Calculated properties

[r²SCAN] SrCa₃Zn₂N₄ (strontium calcium zinc nitride) in Amm2, #38 (remark: doubtful: it includes the strain energy of another functional's geometry): excess enthalpy over a mechanical mixture of I4/mmm Ca₂ZnN₂ and I4/mmm Sr₂ZnN₂ = 24.23 meV per atom